Calculated properties

crystal & case & method & remark & result \\
\hline
polycrystalline aluminum (fcc) interconnect line with a 0.5 nm insulating liner & aspect ratio 2, 295 K, diffuse walls, grain length = line width & LAK + a Boltzmann-Landauer line model & not checked against measurements; some of the line model's inputs missed their lab checks & resistance per length (8 nm wide trench) 1230 Ω/μm; resistance per length (10 nm wide trench) 621 Ω/μm; resistance per length (15 nm wide trench) 189 Ω/μm; resistance per length (20 nm wide trench) 84.2 Ω/μm; resistance per length (50 nm wide trench) 7.68 Ω/μm \\
a polycrystalline fcc Cu interconnect line with no liner & trench twice as deep as wide, 295 K, diffuse walls, grains as long as the conductor is wide & PBEsol + a Boltzmann-Landauer line model & not checked against measurements; some of the line model's inputs missed their lab checks; the grain boundaries' resistance may not be converged; the grain boundaries' resistance may depend on the cell & resistance per length (8 nm wide trench) 771 Ω/μm; resistance per length (10 nm wide trench) 411 Ω/μm; resistance per length (15 nm wide trench) 134 Ω/μm; resistance per length (20 nm wide trench) 61.4 Ω/μm; resistance per length (50 nm wide trench) 5.80 Ω/μm \\
polycrystalline NiAl (CsCl structure) interconnect line with a 2 nm insulating liner & aspect ratio 2, 295 K, diffuse walls, grain length = line width & r2SCAN + a Boltzmann-Landauer line model & not checked against measurements; some of the line model's inputs missed their lab checks; the grain boundaries' resistance may not be converged; the grain boundaries' resistance may depend on the cell & resistance per length (10 nm wide trench) 2460 Ω/μm; resistance per length (15 nm wide trench) 562 Ω/μm; resistance per length (20 nm wide trench) 225 Ω/μm; resistance per length (50 nm wide trench) 18.3 Ω/μm \\
polycrystalline silver (fcc) interconnect line with a 2 nm insulating liner & aspect ratio 2, 295 K, diffuse walls, grain length = line width & LAK + a Boltzmann-Landauer line model & not checked against measurements; some of the line model's inputs missed their lab checks; the grain boundaries' resistance may not be converged; the grain boundaries' resistance may depend on the cell & resistance per length (10 nm wide trench) 1320 Ω/μm; resistance per length (15 nm wide trench) 294 Ω/μm; resistance per length (20 nm wide trench) 114 Ω/μm; resistance per length (50 nm wide trench) 8.35 Ω/μm \\